[PBEsol] B3Sb2As (space group #44), (001)-plane biaxial strain: +1.5%, cell clamped out of plane: lowest zone-center optical phonon frequency (negative if imaginary) = 122.8 cm^-1
[PBE] LaMn2Ge2 (space group #139), (001) in-plane biaxial strain of -1.5%: mean atomic volume = 18 Å³/atom